formula, space group, theory, mean atomic volume [Å³/atom]
Ba2SrAg12, Fmmm, r2SCAN meta-GGA, 24
Ga2AlP3, C222, GGA-PBEsol, 20
Ca6CuPd2Au3, Cmmm, GGA-PBEsol, 22
Ti2ZrMoSe6S2, C2, r²SCAN+rVV10, 22
Ba2Au6Tl5In, Pm, r²SCAN+D3(BJ)-ATM, 26
Ag6AsPSe8, Pm, PET-MAD-S 1.6 (machine-learned potential), 25
Ti2Ta2Zn, Fmmm, GGA-PBEsol, 16
PdPt3Te8, R-3, MACE-MPA-0 (machine-learned potential), 25